First-principles data

FeWP₂ (P2₁/m) / r²SCAN / density 9.23 g/cm³ / energy above competing phases 54 meV/atom / cohesive energy 5.24 eV/atom / states at Fermi level 0.45 per eV per atom
Cu₂NdGe₂ (I4/mmm) / GGA-PBEsol / density 8.13 g/cm³ / states at Fermi level 0.25 per eV per atom
Ga₃MnLa (I4̄m2) / r²SCAN / density 6.69 g/cm³ / cohesive energy 3.71 eV/atom / states at Fermi level 0.364 per eV per atom
AuFe₂F₃ (Fmm2) / r2SCAN+U / density 5.99 g/cm³
TaTiC₂ (P4/mmm) / r²SCAN / density 9.85 g/cm³ / energy above competing phases -1 meV/atom / cohesive energy 7.87 eV/atom / states at Fermi level 0.29 per eV per atom
LiTaNi2Sb2 (R3m) / GGA-PBEsol / density 8.96 g/cm³ / states at Fermi level 0.07 per eV per atom
Ba₂SbI (R3̄m) / r2SCAN+rVV10 / density 4.81 g/cm³ / energy above competing phases -26 meV/atom / cohesive energy 3.85 eV/atom
Ga₃Ta₅C (P6₃/mcm) / GGA-PBE / density 13.52 g/cm³ / energy above competing phases -4 meV/atom / cohesive energy 6.66 eV/atom / states at Fermi level 0.29 per eV per atom
NbCsN₂ (P4₁2₁2) / GGA-PBE / density 4.83 g/cm³ / cohesive energy 5.38 eV/atom
Ni₇V₂Ge (C2/m) / r²SCAN / density 8.75 g/cm³ / energy above competing phases 20 meV/atom / cohesive energy 4.81 eV/atom / states at Fermi level 0.52 per eV per atom
thortveitite (Sc2Si2O7) (C2/m) / r²SCAN / density 3.39 g/cm³ / energy above competing phases -31 meV/atom / cohesive energy 6.83 eV/atom; vs measured: density = 3.39 g/cm³
ErBaAgS₃ (C2/m) / r²SCAN / density 5.77 g/cm³ / energy above competing phases 11 meV/atom
KAu2Bi (P4/nmm) / r2SCAN+rVV10 / density 9.49 g/cm³ / cohesive energy 2.97 eV/atom
potassium hexahydro-closo-hexaborate (Fm3̄m) / r²SCAN / density 1.46 g/cm³ / energy above competing phases 33 meV/atom / cohesive energy 4.13 eV/atom
PtIrNiFe₂ (Cm) / r²SCAN / density 14.16 g/cm³ / energy above competing phases 116 meV/atom / states at Fermi level 0.76 per eV per atom
Sn₄HfLu (I4₁md) / r²SCAN / density 9.63 g/cm³ / energy above competing phases 21 meV/atom / cohesive energy 4.32 eV/atom / states at Fermi level 0.32 per eV per atom
gadolinium hydroxide (Cmcm) / r2SCAN+rVV10 / density 5.11 g/cm³ / cohesive energy 4.85 eV/atom; vs measured: Gd(OH)3 (P63/m): density = 5.56 g/cm³
Li₃Ga₂H₁₂B (P2/c) / r²SCAN / density 1.59 g/cm³ / energy above competing phases 16 meV/atom / cohesive energy 2.70 eV/atom
monoclinic ScOF (P21/c) / r²SCAN / density 3.88 g/cm³ / energy above competing phases -28 meV/atom / cohesive energy 6.64 eV/atom
SnAgMg (F4̄3m) / r²SCAN / density 6.13 g/cm³ / energy above competing phases -8 meV/atom / cohesive energy 2.77 eV/atom / states at Fermi level 0.34 per eV per atom
Ba3CoO4 (C2/c) / r2SCAN+U / density 5.96 g/cm³
BeB₂O₄ (Pc) / r²SCAN / density 3.20 g/cm³ / cohesive energy 6.60 eV/atom
SnMgNa₂S₄ (I4̄) / r2SCAN+rVV10 / density 2.65 g/cm³ / energy above competing phases 57 meV/atom / cohesive energy 3.64 eV/atom
barium zirconate (Imma) / r2SCAN+rVV10 / density 6.23 g/cm³ / energy above competing phases -54 meV/atom / cohesive energy 7.02 eV/atom; vs measured: BaZrO3 (cubic perovskite, Pm-3m): density = 6.23 g/cm³ (theoretical density)
Tl₄CeLi (P3̄m1) / GGA-PBE / density 9.66 g/cm³ / energy above competing phases 143 meV/atom / cohesive energy 2.43 eV/atom / states at Fermi level 2.21 per eV per atom
AsHBr₂ (P2₁) / rVV10 / density 4.11 g/cm³
VTa₂HfO₆ (P1̄) / GGA-PBE / density 8.41 g/cm³ / energy above competing phases 31 meV/atom / cohesive energy 7.29 eV/atom
Sc2Ti2B5C (P3m1) / r²SCAN / density 4.04 g/cm³ / energy above competing phases 30 meV/atom / cohesive energy 6.53 eV/atom / states at Fermi level 0.33 per eV per atom
BiAgO₂ (C2/c), NSP calculation / r²SCAN / density 7.58 g/cm³ / cohesive energy 3.51 eV/atom
BaBiO₄B (P2₁/m) / r²SCAN / density 5.85 g/cm³ / cohesive energy 5.50 eV/atom
orthorhombic dicalcium silicide / r²SCAN / density 2.18 g/cm³ / energy above competing phases -43 meV/atom / cohesive energy 3.49 eV/atom; vs measured: density = 2.17 g/cm³ (PbCl2 type)
Ag₂KPS₄ (I4̄2m) / r2SCAN+rVV10 / density 3.89 g/cm³ / cohesive energy 3.48 eV/atom